Computed values

Crystal, Space group, System, Theory, Remark, Surface formation energy [J m-2]
Mg₃S₂Se(010) surface, Immm, 5.3 Å film, PBEsol, -, 0.40
MgInBi, Pnma, "(010) surface, 10.0 Å film", r2SCAN, -, 0.43
PtRh₂V₃(110) surface, P4/mmm, 3.8 Å film, PBEsol, -, 2.83
zircon-type CrEuO₄(100) surface, -, 3.6 Å film, SevenNet-0 (machine-learned potential), -, 0.34
Ti2W3, R-3m, "(0001) surface, 4.6 Å film", EAM (force field), -, 1.89
TiHf₂SiC₄(112̄0) surface, P3m1, 6.8 Å film, r2SCAN+D3(BJ)+SOC, doubtful: it includes the strain energy of another functional's geometry, 1.96
Ni2AuSn, I4/mmm, "(101) surface, 13.2 Å film", r2SCAN, -, 1.07
Ag₄Pd₅Pt(110) surface, P4/mmm, 5.9 Å film, PBEsol, -, 1.64
Y2PtAs2, P63mc, "(10-10) surface, 14.7 Å film", HSE06, doubtful: it includes the strain energy of another functional's geometry, 1.55
ThCr2Si2-type Co₂SrSi₂(100) surface, -, 3.9 Å film, r2SCAN, -, 1.72
PtMo₂Ti₃(010) surface, Cmmm, 13.2 Å film, MS-PBEl, doubtful: it includes the strain energy of another functional's geometry, 2.26
Al₆CuRh₅(001) surface, Immm, 19.1 Å film, HSE06, doubtful: it includes the strain energy of another functional's geometry, 1.74
IrZrP(100) surface, Pnma, 13.0 Å film, r2SCAN, -, 2.48
Sn₂CdBeAs₄(100) surface, I4̄, 5.8 Å film, r2SCAN+rVV10, doubtful: it includes the strain energy of another functional's geometry, 0.87
NpB₁₂ (neptunium dodecaboride), Fm3̄m, "(001)-oriented surface, 3.7 Å film", PBEsol, -, 4.03
NiInGe(110) surface, F4̄3m, 4.2 Å film, LDA, doubtful: it includes the strain energy of another functional's geometry, 1.16